According to HSE, Fᵢ in monoclinic As₂Se₃ in P2₁/c, no. 14 has a nearest-neighbour F–As distance, charge state +1 of 1.74 Å and a nearest-neighbour F–As distance, charge state -1 of 1.86 Å.